Simulation summary

V6PtIn (Pm-3) was studied in PBEsol (remark: without LO-TO splitting), where its highest phonon wavenumber at q = 0 (without LO–TO splitting) equals 301 cm-1. Within r2SCAN, η-Ti3N2 (R-3m) (under an applied pressure of 10 GPa) (remark: without LO-TO splitting) is found to have a highest phonon wavenumber at q = 0 (without LO–TO splitting) of 583 cm-1.